Computed values

crystal	space group	case	functional	remark	result
V2Se	P4/nmm	-	SCAN+rVV10	-	electronic density of states near the Fermi level (within about 0.2 eV) 0.741 states/eV per atom
rhombohedral Nb3VC2N2	R-3m, No. 166	-	MS-B86bl	-	electronic density of states near the Fermi level (within about 0.2 eV) 0.536 states/eV per atom
tetragonal Sr2PdAgN	P4/mmm, No. 123	-	HSE03	-	electronic density of states near the Fermi level (within about 0.2 eV) 0.406 states/eV per atom
cubic IrPdCuAl	F-43m, No. 216	-0.5% uniaxial strain along [110]	WC	-	electronic density of states near the Fermi level (within about 0.2 eV) 0.377 states/eV per atom; average electron speed at the Fermi level 5.384 10⁵ m/s
orthorhombic BaSrIr4Ge4	Cmmm, No. 65	-	LDA+U	-	electronic density of states near the Fermi level (within about 0.2 eV) 0.283 states/eV per atom
tetragonal TaIr2Cu	I4/mmm, No. 139	+0.8% biaxial strain in the (001) plane	PBEsol	-	electronic density of states near the Fermi level (within about 0.2 eV) 0.530 states/eV per atom; average electron speed at the Fermi level 5.300 10⁵ m/s; strain energy E_s 1.261 meV/atom; ⟨σ_∥⟩ (tension positive) 1.793 GPa
rhombohedral Hg3CdSSe3	R3m, No. 160	-	HSE06	-	electronic density of states near the Fermi level (within about 0.2 eV) 0.344 states/eV per atom
tetragonal HfVAl2	I4/mmm, No. 139	-	HISS	-	electronic density of states near the Fermi level (within about 0.2 eV) 0.393 states/eV per atom; average electron speed at the Fermi level 5.349 10⁵ m/s
PdGe2	Pnnm	-	HSE12s	-	electronic density of states near the Fermi level (within about 0.2 eV) 0.310 states/eV per atom
CaPd7	Fm-3m	-	LDA	-	electronic density of states near the Fermi level (within about 0.2 eV) 1.323 states/eV per atom
rhombohedral SrVO2	R-3m, No. 166	on the lattice of CaVO2	MS-B86bl	-	electronic density of states near the Fermi level (within about 0.2 eV) 0.734 states/eV per atom; average electron speed at the Fermi level 0.597 10⁵ m/s; spin polarization around the Fermi energy 92.09 %; maximum site-projected spin moment 2.499 μ_B
orthorhombic Cu2Si	Immm, No. 71	-	r2SCAN	-	electronic density of states near the Fermi level (within about 0.2 eV) 0.255 states/eV per atom; average electron speed at the Fermi level 8.772 10⁵ m/s; isotropically averaged Drude plasma energy 7.450 eV; directionally averaged resistivity–mean free path product 8.880 10⁻¹⁶ Ω m²
monoclinic TiNbMoSi6	P2, No. 3	-	optPBE-vdW	-	electronic density of states near the Fermi level (within about 0.2 eV) 0.347 states/eV per atom
ZrV3	Fm-3m	-	r²SCAN+SOC	-	electronic density of states near the Fermi level (within about 0.2 eV) 1.612 states/eV per atom; average electron speed at the Fermi level 3.445 10⁵ m/s
YAgSi	P63mc	on the lattice of YAgGe	r2SCAN	-	electronic density of states near the Fermi level (within about 0.2 eV) 0.127 states/eV per atom; isotropically averaged Drude plasma energy 1.515 eV; in-plane Drude plasma frequency 1.708 eV; c-axis Drude plasma frequency 1.025 eV; directionally averaged resistivity–mean free path product 99.04 10⁻¹⁶ Ω m²; ρλ perpendicular to the c-axis 80.73 10⁻¹⁶ Ω m²
tetragonal AgGaZn5	P4/mmm, No. 123	-	HISS+SOC	doubtful	electronic density of states near the Fermi level (within about 0.2 eV) 0.263 states/eV per atom